DFT results

compound; system; theory; remark; result
Ti + Cr system (two neutral atoms in free space); pair energy minus the sum of the isolated-atom energies, lowest state found; scalar-relativistic MP2; not checked against measurements; "interaction energy (0.6 Å apart) 526.5 eV; interaction energy (0.7 Å apart) 280.2 eV; interaction energy (0.8 Å apart) 154.5 eV; interaction energy (0.9 Å apart) 86.99 eV; interaction energy (1 Å apart) 48.35 eV"
B + Ni system (two neutral atoms in free space); pair energy minus the sum of the isolated-atom energies, lowest state found; scalar-relativistic r²SCAN; not checked against measurements; "interaction energy (0.8 Å apart) 46.51 eV; interaction energy (0.9 Å apart) 25.14 eV; interaction energy (1 Å apart) 13.15 eV; interaction energy (1.1 Å apart) 6.061 eV; interaction energy (1.2 Å apart) 1.726 eV; interaction energy (1.3 Å apart) -0.924 eV"
Na + S system (two neutral atoms in free space); pair energy minus the sum of the isolated-atom energies, lowest state found; scalar-relativistic MP2; not checked against measurements; "interaction energy (0.4 Å apart) 850.4 eV; interaction energy (0.45 Å apart) 652.1 eV; interaction energy (0.5 Å apart) 503.3 eV; interaction energy (0.6 Å apart) 283.5 eV; interaction energy (0.7 Å apart) 163.8 eV; interaction energy (0.8 Å apart) 99.20 eV"
I + Bi system (two neutral atoms in free space); pair energy minus the sum of the isolated-atom energies, lowest state found; scalar-relativistic Hartree-Fock; not checked against measurements; "interaction energy (0.4 Å apart) 9340.2 eV; interaction energy (0.45 Å apart) 6587.9 eV; interaction energy (0.5 Å apart) 4811.9 eV; interaction energy (0.6 Å apart) 2723.0 eV; interaction energy (0.7 Å apart) 1600.0 eV; interaction energy (0.8 Å apart) 990.0 eV"
an isolated pair of neutral Nb and Bi atoms; lowest electronic state found, relative to the separate atoms; scalar-relativistic PBE0; "not checked against measurements; lacks spin-orbit coupling, which matters here"; "interaction energy (1.8 Å apart) 10.86 eV; interaction energy (2 Å apart) 3.226 eV; interaction energy (2.2 Å apart) -0.433 eV; interaction energy (2.4 Å apart) -1.783 eV"
Mg + Ar system (two neutral atoms in free space); pair energy minus the sum of the isolated-atom energies, lowest state found; scalar-relativistic LDA; not checked against measurements; "interaction energy (1.5 Å apart) 10.37 eV; interaction energy (1.6 Å apart) 7.125 eV; interaction energy (1.8 Å apart) 3.494 eV; interaction energy (2 Å apart) 1.826 eV; interaction energy (2.2 Å apart) 1.005 eV; interaction energy (2.4 Å apart) 0.562 eV"
an isolated pair of neutral Cl and Xe atoms; lowest electronic state found, relative to the separate atoms; scalar-relativistic ωB97M-V; not checked against measurements; "interaction energy (0.6 Å apart) 970.1 eV; interaction energy (0.7 Å apart) 587.3 eV; interaction energy (0.8 Å apart) 378.2 eV; interaction energy (0.9 Å apart) 255.6 eV; interaction energy (1 Å apart) 176.3 eV; interaction energy (1.1 Å apart) 122.7 eV"
Sb + Pb system (two neutral atoms in free space); pair energy minus the sum of the isolated-atom energies, lowest state found; scalar-relativistic CCSD(T); not checked against measurements; "interaction energy (0.9 Å apart) 581.4 eV; interaction energy (1 Å apart) 369.1 eV; interaction energy (1.1 Å apart) 235.4 eV"
Ni + Re system (two neutral atoms in free space); pair energy minus the sum of the isolated-atom energies, lowest state found; scalar-relativistic PBE0; not checked against measurements; "interaction energy (0.35 Å apart) 7466.8 eV; interaction energy (0.4 Å apart) 5029.8 eV; interaction energy (0.45 Å apart) 3508.6 eV; interaction energy (0.5 Å apart) 2514.5 eV; interaction energy (0.6 Å apart) 1342.4 eV; interaction energy (0.7 Å apart) 724.6 eV"
Br + Pd system (two neutral atoms in free space); pair energy minus the sum of the isolated-atom energies, lowest state found; scalar-relativistic Hartree-Fock; not checked against measurements; interaction energy (2.2 Å apart) -1.770 eV
Cr + Tl system (two neutral atoms in free space); pair energy minus the sum of the isolated-atom energies, lowest state found; scalar-relativistic PBE0; not checked against measurements; "interaction energy (0.7 Å apart) 769.8 eV; interaction energy (0.8 Å apart) 454.6 eV; interaction energy (0.9 Å apart) 281.6 eV"
Ti + Br system (two neutral atoms in free space); pair energy minus the sum of the isolated-atom energies, lowest state found; scalar-relativistic ωB97M-V; not checked against measurements; "interaction energy (0.6 Å apart) 746.2 eV; interaction energy (0.7 Å apart) 459.5 eV; interaction energy (0.8 Å apart) 293.7 eV; interaction energy (0.9 Å apart) 188.7 eV; interaction energy (1 Å apart) 121.4 eV; interaction energy (1.1 Å apart) 79.15 eV"
an isolated pair of neutral La and Bi atoms; lowest electronic state found, relative to the separate atoms; scalar-relativistic PBE0; not checked against measurements; "interaction energy (0.9 Å apart) 614.2 eV; interaction energy (1 Å apart) 394.5 eV; interaction energy (1.1 Å apart) 259.5 eV"
an isolated pair of neutral Al and Tc atoms; lowest electronic state found, relative to the separate atoms; scalar-relativistic ωB97M-V; not checked against measurements; "interaction energy (0.2 Å apart) 10261.1 eV; interaction energy (0.25 Å apart) 6291.9 eV; interaction energy (0.3 Å apart) 4107.6 eV; interaction energy (0.35 Å apart) 2837.3 eV; interaction energy (0.4 Å apart) 2043.5 eV; interaction energy (0.45 Å apart) 1483.9 eV"
an isolated pair of neutral Pd and Cd atoms; lowest electronic state found, relative to the separate atoms; scalar-relativistic LDA; not checked against measurements; interaction energy (2.4 Å apart) -1.568 eV
N + Si system (two neutral atoms in free space); pair energy minus the sum of the isolated-atom energies, lowest state found; scalar-relativistic CCSD(T); not checked against measurements; "interaction energy (0.1 Å apart) 7483.9 eV; interaction energy (0.125 Å apart) 5257.4 eV; interaction energy (0.2 Å apart) 2360.7 eV; interaction energy (0.25 Å apart) 1542.3 eV; interaction energy (0.3 Å apart) 1040.3 eV; interaction energy (0.35 Å apart) 717.9 eV"
an isolated pair of neutral Be and Y atoms; lowest electronic state found, relative to the separate atoms; scalar-relativistic Hartree-Fock; not checked against measurements; interaction energy (2.4 Å apart) 0.051 eV
Si + V system (two neutral atoms in free space); pair energy minus the sum of the isolated-atom energies, lowest state found; scalar-relativistic CCSD(T); not checked against measurements; "interaction energy (1 Å apart) 66.21 eV; interaction energy (1.1 Å apart) 40.87 eV; interaction energy (1.2 Å apart) 25.64 eV; interaction energy (1.3 Å apart) 16.36 eV; interaction energy (1.4 Å apart) 9.975 eV; interaction energy (1.5 Å apart) 5.788 eV"
W + Pb system (two neutral atoms in free space); pair energy minus the sum of the isolated-atom energies, lowest state found; scalar-relativistic Hartree-Fock; not checked against measurements; "interaction energy (0.45 Å apart) 7980.6 eV; interaction energy (0.5 Å apart) 5545.9 eV; interaction energy (0.6 Å apart) 2861.9 eV; interaction energy (0.7 Å apart) 1596.6 eV; interaction energy (0.8 Å apart) 932.6 eV; interaction energy (0.9 Å apart) 565.4 eV"
an isolated pair of neutral Si and Tl atoms; lowest electronic state found, relative to the separate atoms; scalar-relativistic CCSD(T); not checked against measurements; "interaction energy (0.5 Å apart) 1657.7 eV; interaction energy (0.6 Å apart) 933.7 eV; interaction energy (0.7 Å apart) 563.6 eV; interaction energy (0.8 Å apart) 350.9 eV; interaction energy (0.9 Å apart) 219.1 eV"
Se + Ba system (two neutral atoms in free space); pair energy minus the sum of the isolated-atom energies, lowest state found; scalar-relativistic MP2; not checked against measurements; "interaction energy (0.7 Å apart) 925.0 eV; interaction energy (0.8 Å apart) 560.0 eV; interaction energy (0.9 Å apart) 352.8 eV; interaction energy (1 Å apart) 232.4 eV; interaction energy (1.1 Å apart) 157.6 eV; interaction energy (1.2 Å apart) 108.2 eV"
Pd + Sb system (two neutral atoms in free space); pair energy minus the sum of the isolated-atom energies, lowest state found; scalar-relativistic MP2; not checked against measurements; "interaction energy (1.5 Å apart) 26.82 eV; interaction energy (1.6 Å apart) 15.94 eV; interaction energy (1.8 Å apart) 4.397 eV; interaction energy (2 Å apart) -0.103 eV; interaction energy (2.2 Å apart) -1.395 eV; interaction energy (2.4 Å apart) -1.720 eV"
an isolated pair of neutral V and As atoms; lowest electronic state found, relative to the separate atoms; scalar-relativistic Hartree-Fock; not checked against measurements; "interaction energy (1.2 Å apart) 47.22 eV; interaction energy (1.3 Å apart) 31.14 eV; interaction energy (1.4 Å apart) 20.93 eV; interaction energy (1.5 Å apart) 14.25 eV; interaction energy (1.6 Å apart) 9.787 eV; interaction energy (1.8 Å apart) 4.324 eV"
C + Sn system (two neutral atoms in free space); pair energy minus the sum of the isolated-atom energies, lowest state found; scalar-relativistic CCSD(T); not checked against measurements; "interaction energy (0.15 Å apart) 9864.4 eV; interaction energy (0.2 Å apart) 5780.0 eV; interaction energy (0.25 Å apart) 3610.1 eV; interaction energy (0.3 Å apart) 2366.4 eV; interaction energy (0.35 Å apart) 1628.3 eV; interaction energy (0.4 Å apart) 1169.2 eV"